LDA gives substitutional Mg on the Ti site (MgTi) in r-TiAl₂ (12.5% Mg substitution) a mean density of states in a window of roughly ±0.4 eV centred on EF of 0.452 states/eV per atom.
r²SCAN gives Rh3Se8 (space group R-3) a mean density of states in a window of roughly ±0.4 eV centred on EF of 0.318 states/eV per atom.
r²SCAN gives a neutral Ba interstitial in Ba2Rh5Ge4 (space group Fmmm) (33-atom cell) a mean density of states in a window of roughly ±0.4 eV centred on EF of 0.357 states/eV per atom.
HSE06 predicts that substitutional S on the P site (SP) in SrRh₂P₂ (space group I4/mmm) (1-in-10 replacement) has a mean density of states in a window of roughly ±0.4 eV centred on EF of 0.309 states/eV per atom.
HSEsol predicts that substitutional Pd on the Ni site (PdNi) in YNi₄Zn₈ (space group C2/m) (1-in-8 replacement) has a mean density of states in a window of roughly ±0.4 eV centred on EF of 0.377 states/eV per atom.
HSE06 gives a neutral O interstitial in SrAl (space group Cmcm) (32-atom cell) a mean density of states in a window of roughly ±0.4 eV centred on EF of 0.549 states/eV per atom.
r²SCAN predicts that substitutional In on the Mn site (InMn) in AlB2-type MnB₂ (1-in-8 replacement) has a mean density of states in a window of roughly ±0.4 eV centred on EF of 0.243 states/eV per atom, a spin polarisation in the vicinity of the Fermi level of -20.88 %, a total magnetic moment per cell of 3.29 μB and a maximum spin magnetic moment on a single atom of 3.427 μB.
r²SCAN predicts that Nb₂Ru₃ (space group I4/mmm) has a mean density of states in a window of roughly ±0.4 eV centred on EF of 0.661 states/eV per atom.
HSE06 predicts that a neutral I-on-Cu antisite in CuI3 (space group P-1) (32-atom cell) has a mean density of states in a window of roughly ±0.4 eV centred on EF of 0.345 states/eV per atom.
r²SCAN predicts that substitutional Hf on the Zr site (HfZr) in ZrPd₄Al₃ (space group R3̄m) (1-in-4 replacement) has a mean density of states in a window of roughly ±0.4 eV centred on EF of 0.480 states/eV per atom.
GGA-PBEsol predicts that the neutral Ga vacancy (VGa) in In₂GaTe₂Se (space group I4mm) (30-atom host supercell) has a mean density of states in a window of roughly ±0.4 eV centred on EF of 0.388 states/eV per atom.
HSE06 gives La₂Pt₃InGa₄ (space group C222) a mean density of states in a window of roughly ±0.4 eV centred on EF of 0.451 states/eV per atom.
HSE06 predicts that substitutional Ta on the Zr site (TaZr) in Hf₆Zr₂Mn (space group P6̄2m) (1-in-6 replacement) has a mean density of states in a window of roughly ±0.4 eV centred on EF of 0.876 states/eV per atom.
HISS predicts that a neutral N interstitial in Ir3InAl2 (space group P4/mmm) (24-atom cell) has a mean density of states in a window of roughly ±0.4 eV centred on EF of 0.174 states/eV per atom.
HSEsol+SOC gives Sr₃Li₂AuSn₃ (space group R32) a mean density of states in a window of roughly ±0.4 eV centred on EF of 0.238 states/eV per atom.
GGA-PBEsol predicts that substitutional Ga on the Al site (GaAl) (next to 9 Al and 3 Ni) in NiAl (space group P3̄m1) (1-in-27 replacement) has a mean density of states in a window of roughly ±0.4 eV centred on EF of 1.060 states/eV per atom.